Simulation summary

## Ga₆TeSe₂S₃, free-standing 2D crystal
r²SCAN results
electron band mass: 0.20 m0

## HfSnTe4 (I-4), -1.2% biaxial strain in the (001) plane
GGA-PBE results
out-of-plane strain normal to (001): 1.123 %